* tantalum (space group Im3̄m, #229), substitutional Ru solute on the Ta site at a coherent (112) twin boundary, after a lateral shift from the ideal structure: RPBE on r2SCAN geometries (remark: not checked against measurements) segregation energy at the site closest to the fault plane (negative = bound) 0.243 eV, segregation energy at the lowest-energy site near the fault (negative = bound) 0.080 eV
* Ag replacing one Si atom at a depth of 3.1 Å in Ni-terminated δ-Ni₂Si(100), cell edges b₀ < a₀ < c₀: RPBE on rescaled rev-vdW-DF2 geometries (remark: the same calculation in rev-vdW-DF2 missed its lab check on pure metals) energy of segregation from the corresponding site 3.5 Å deep to this site (negative if favorable) 0.02 eV
* Sb in place of one Ni atom 1.7 Å below the Ni/Si-terminated NiSi(111) surface, axes b < a < c, Sb relaxes off the site: r2SCAN+rVV10 on rescaled rev-vdW-DF2 geometries (remark: the same calculation in rev-vdW-DF2 missed its lab check on pure metals; a host atom moved far off its site; metastable, as the impurity lies over 1 eV lower away from the site; reference state: metastable, as a structure with a displaced host atom lies over 1 eV lower) energy of segregation from the corresponding site 4.0 Å deep to this site (negative if favorable) -1.62 eV
* zinc oxide (space group P6₃mc, #186), I_O at the (101̄0) IDB* inversion domain boundary, defect charge of +1: HSE06 on r2SCAN geometries (remark: not checked against measurements) segregation energy at the site closest to the fault plane (negative = bound) -0.013 eV, segregation energy at the lowest-energy site near the fault (negative = bound) -0.068 eV
* silicon carbide (space group F4̄3m, #216), antimony on a silicon site at an antiphase domain boundary lying on (110), after a lateral shift from the ideal structure, charge state +1: r2SCAN (remark: not checked against measurements; the reference site may not be converged) segregation energy at the site closest to the fault plane (negative = bound) -0.556 eV
* ruthenium (space group P6₃/mmc, #194), Ca substituting for Ru at the unstable stacking fault for 1/3[11̄00] slip on (0001): RPBE on r2SCAN geometries (remark: not checked against measurements; the reference site may not be converged) segregation energy at the site closest to the fault plane (negative = bound) -1.070 eV
* rhodium metal (space group Fm3̄m, #225), substitutional Ga solute on the Rh site at a coherent (111) twin boundary: RPBE on r2SCAN geometries (remark: not checked against measurements) segregation energy at the site closest to the fault plane (negative = bound) -0.061 eV, segregation energy at the lowest-energy site near the fault (negative = bound) -0.052 eV
* Au (space group Fm-3m), W on Au's site at the top of the slip by 1/6[11-2] on (111): PBEsol on r2SCAN geometries (remark: not checked against measurements; this method finds another magnetic state) segregation energy at the site closest to the fault plane (negative = bound) 0.166 eV, segregation energy at the lowest-energy site near the fault (negative = bound) 0.010 eV
* tungsten (space group Im3̄m, #229), Zr substituting for W at the unstable stacking fault for 1/2[111̄] slip on (112): RPBE on r2SCAN geometries (remark: not checked against measurements) segregation energy at the site closest to the fault plane (negative = bound) -0.287 eV
* scandium trialuminide (space group Pm3̄m, #221), substitutional Mo solute on the Sc site at a coherent (111) twin boundary, twin and matrix are mirror images: r2SCAN (VASP) (remark: not checked against measurements; the reference site may not be converged) segregation energy at the site closest to the fault plane (negative = bound) 0.023 eV, segregation energy at the lowest-energy site near the fault (negative = bound) -0.107 eV
* zinc telluride (space group F4̄3m, #216), substitutional Sb solute on the Te site at a coherent (111) twin boundary, ortho-twin, in the -1 charge state: r2SCAN (remark: not checked against measurements) dopant segregation energy at the site closest to the fault plane, taken from the side of the polar fault with the lower dopant energy, negative values meaning segregation is favored 0.013 eV, minimum segregation energy over sites near the planar fault, for the side of the polar fault on which the defect has the lower energy, negative if bound to the fault 0.000 eV
* Si (space group Fd-3m), interstitial Ni at the intrinsic stacking fault on (111), charge 0: HSE06 on r2SCAN geometries (VASP) (remark: not checked against measurements) ΔE_seg, most favourable site in the fault, negative values favouring segregation -0.257 eV